Computed values

Si(110), with one H on each top Si atom, after replacing 7.2 H per nm² by Cl, removal of one surface atom as SiCl2(g), 1.25 nm² cell / rev-vdW-DF2//r2SCAN+rVV10 (remark: not checked against measurements; an upper bound) / ΔE_rem (minimum over sites found, any ligands supplied by the surface): 3.47 eV
clean Cu(111) surface after uptake of 9.1 Cl atoms/nm², removal of one surface atom as Cu(g), lateral cell area of 0.66 nm² / RPBE//r2SCAN+rVV10 (remark: not checked against measurements; an upper bound) / ΔE_rem (minimum over sites found, any ligands supplied by the surface): 3.03 eV
Si0.5Ge0.5(100)-(2×1):Cl surface (one Cl on each dimer atom) with 13.1 O per nm² then adsorbed, removal of one surface atom as SiCl2(g), lateral cell area of 1.23 nm² / HSE06//r2SCAN+rVV10 (remark: not checked against measurements; a rebuilt layer, which a real surface needn't reach; an upper bound; one random arrangement of the alloy) / ΔE_rem (minimum over sites found, any ligands supplied by the surface): 4.15 eV